Simulation summary

At the DFT (r2SCAN) level, an O atom (bonded to 3 In and 1 Ga; 3.59 Å from the defect) at interstitial H (charge -1; as a hydroxyl; nearest metals Ga at 2.7 Å, In at 2.8 Å, In at 2.8 Å, Zn at 2.9 Å and In at 2.9 Å) in amorphous InGaZnO$_{4}$ (a-InGaZnO$_{4}$) (remark: not checked against measurements; a learned potential made the glass; it may ionize in a larger cell; metals trap two of the electrons, and in HSE06 such forms are almost never as stable as charge +1; without the cell's charged background, about 0.2 eV higher per unit of positive charge; with the core hole its sign may differ) shows an initial-state oxygen 1s core-electron binding energy minus its mean value in the film without defects of 0.20 eV and an O 1s BE shift (initial state only, same atom, defective minus pristine) of 0.00 eV.